{"compound": "α-Al2O3(0001) (hydroxylated, bridging OH: 15.3 nm⁻²)", "system": "band of the O-H stretch of hydrogen-bonded OH bonded to two Al (one mode per cell) at the reacting site after the step O-MoF5* + H2O → O-MoF4(OH)* + HF (earlier: MoF6 binds at O-H and loses F as HF), 1.4 nm² supercell", "method": "PBEsol", "remark": "not checked against measurements; the product may have lower forms; rough, from few k-points", "infrared intensity (per cell, summed over both in-plane directions) [km/mol]": 180}
{"compound": "hydrogen-terminated silicon (110) with one hydrogen atom on every surface atom", "system": "band of the antisymmetric C-H stretch of CH3 bonded to Si (6 modes per cell) at the reacting site after the step Si-H* + SiMe3(NMe2) → Si-SiMe3* + HNMe2, 1.3 nm² supercell", "method": "PBEsol", "remark": "not checked against measurements; the product may have lower forms", "infrared intensity (per cell, field normal to the surface) [km/mol]": 9.3}
{"compound": "β-Si3N4(0001) with 6.0 NH2/nm² and 6.0 NH/nm²", "system": "band of the C-C stretch of CH bonded to two C and Hf (mixed with the bend of CH bonded to two C and Hf; the highest in wavenumber of 3 such; one mode per cell) at the reacting site after the step N-H* + Hf(MeCp)2Me(OMe) → N-Hf(MeCp)2(OMe)* + CH4, 1.5 nm² supercell", "method": "r2SCAN+rVV10", "remark": "not checked against measurements; the product may have lower forms", "infrared intensity (per cell, field normal to the surface) [km/mol]": 0.6}
{"compound": "a-SiO2 terminated by OH at an areal density of 4.1 nm⁻²", "system": "band of the O-H stretch of OH bonded to Hf and Si (one mode per cell) at the reacting site before the step O-H* + (O)2HfCl2* → (O)3HfCl* + HCl (earlier: HfCl4 binds at O-H and loses Cl as HCl, then the grafted group loses Cl as HCl to another O-H), 1.5 nm² supercell", "method": "rev-vdW-DF2", "remark": "not checked against measurements; one small patch, and a learned potential made the glass", "infrared intensity (per cell, field normal to the surface) [km/mol]": 62}